At the LAK level, BaMgTe2O7 [Ama2] (uniaxially strained by -3% along [100]) (remark: doubtful) shows a hole mass (harmonic mean over directions) of 1.534 m_e.